First-principles data

LAK run on Sc3Ag3Te2Se4 (C2/m) (remark: doubtful: it includes the strain energy of another functional's geometry) finished: enthalpy of mixing ΔH_mix from the P-3m1 end members ScAgTe₂ and ScAgSe₂ = 6.376 meV/atom